Q: What does r2SCAN+rVV10 give for CsTmCoS3 in Cmcm?
A: The 11 component of the elastic stiffness tensor in Voigt notation is 88.4 GPa, the 12 component of the elastic stiffness tensor in Voigt notation is 18.2 GPa, the 13 component of the elastic stiffness tensor in Voigt notation is 13.7 GPa, the 22 component of the elastic stiffness tensor in Voigt notation is 49.0 GPa, the 23 component of the elastic stiffness tensor in Voigt notation is 16.6 GPa and the 33 component of the elastic stiffness tensor in Voigt notation is 101 GPa.

Task: estimate the r2SCAN result for CaPtSn3 in I4mm.
Answer: G-modulus 10.8 GPa, Young's modulus E 30.7 GPa, Poisson's ratio ν 0.43, ρ_calc 7.68 g/cm3, bulk modulus 70.5 GPa and universal anisotropy index A^U 0.79

Task: estimate the r2SCAN+rVV10 result for PtTe in R-3m.
Answer: DOS at the Fermi level (SOC included) 0.50 per eV per atom

Q: What does r2SCAN+rVV10 give for Na3AmSb2 in P-3m1?
A: The E_F-referenced center of mass of the occupied Sb 5p partial DOS is -1.48 eV.

Q: What does r2SCAN give for TaMo5 in Cmmm?
A: The V_zz at the Ta nucleus is -2.04 ×10²¹ V/m², the EFG asymmetry (Ta) is 0.14, the unsigned quadrupole coupling constant (QCC) of Ta is 156 MHz and the maximum tantalum nuclear quadrupole resonance (NQR) frequency is 33.4 MHz.

Q: What does r2SCAN + SOC give for barium sulphate (BaSO4) in Pnma?
A: The valence-band spin-splitting energy is 0.00 meV, the valence-band spin-splitting strength α_v is 0.00 eV Å, the spin splitting Δ_CB is 0.00 meV and the k-linear conduction-band spin-splitting coefficient is 0.00 eV Å.

Q: What does r2SCAN give for NaIn(TeO3)2 in Pbca?
A: The mean Bader charge on sodium atoms is 0.90 e, the mean Bader charge on indium atoms is 2.03 e, the mean Bader charge on tellurium atoms is 2.34 e and the mean Bader charge on oxygen atoms is -1.27 e.

Task: estimate the HSE06 result for Ag3HgBr2F6 in C2/m.
Answer: max abs(m) in Ag atomic spheres 0.56 μ_B and max abs(m) in Br atomic spheres 0.22 μ_B